We ran LAK on r2SCAN geometries on an In atom (bonded to 5 O and 1 H; to 6 O without the defect; 2.16 Å from the defect) at an O vacancy holding one H (charge +1; as H on metal; the missing O was bonded to 1 In, 1 Ga and 1 Zn; nearest metals Zn at 1.9 Å, Ga at 2.0 Å, In at 2.2 Å, Ga at 2.6 Å and Ga at 2.9 Å) in non-crystalline InGaZnO₄ (remark: such values missed their lab check, which had only other elements; a learned potential made the glass) and found that its quadrupole coupling C_Q of ¹¹⁵In is 298 MHz. We ran optB88-vdW//rev-vdW-DF2 on the H-transfer step from adsorbed CH₃N(CH)CH₃ to the Cu(111) surface, CH₃N(CH)CH₃* → CH₃N(C)CH₃* + H* (remark: the same calculation in rev-vdW-DF2 missed its lab check) and found that its activation barrier from the adsorbed reactant is 0.73 eV. We ran r2SCAN with HSE06 band edges on the Al interstitial (Alᵢ) in ferroelectric orthorhombic HfO₂ (remark: a lower state may be missing; a further charge may be stable) and found that its highest stable charge is 3 e and its lowest stable charge is -1 e. We ran r2SCAN ΔSCF on HSE06 geometries on an O atom (bonded to 2 Si at 1.62 Å with an angle of 130°; 2.8 Å from the defect's centre; 2.4 Å into the amorphous SiO2 from the interface) at an O vacancy (charge 0; 3.8 Å into the amorphous SiO2 from the interface) in a stack of SiO2 on Si(111) (remark: atoms' shifts narrowly missed their lab check; one small model of the interface) and found that its core-level O 1s binding-energy shift (relative to the same atom without the defect) is 0.08 eV.